{"formula": "La3TiO4Cl5", "sg": "Pnma", "case": "biaxial ε_∥ = -1%, (100) plane", "xc": "r2SCAN", "orientationally averaged effective hole mass (harmonic average) [m0]": 0.921, "total energy per atom referenced to zero strain [meV per atom]": 1.607, "average in-plane stress (σ_xx + σ_yy)/2 (tensile > 0) [GPa]": -1.336}
{"formula": "Cu2InAlO4", "sg": "P2/m", "xc": "r2SCAN", "orientationally averaged effective hole mass (harmonic average) [m0]": 1.181}